With LAK ΔSCF on r2SCAN geometries, we obtain for a Ga atom (with a share of the trapped electrons; neighbours O at 1.84, 1.88 and 1.89 Å; nearest metal Zn at 2.56 Å; 1.67 Å from the defect) at an O vacancy holding one H (charge -1; as H on metal; the missing O was bonded to 1 Ga and 2 Zn; nearest metals Zn at 1.3 Å, Zn at 1.6 Å, Ga at 1.7 Å, In at 3.1 Å and Zn at 3.5 Å) in underdense amorphous InGaZnO4 of density 5.24 g/cm³ (remark: not checked against measurements; a learned potential made the glass; metals trap two of the electrons, and in HSE06 such forms are almost never as stable as charge +1; without the cell's charged background, about 0.2 eV higher per unit of positive charge) a Ga 2p chemical shift in binding energy, referenced to the average of all Ga sites in the defect-free film of -0.79 eV.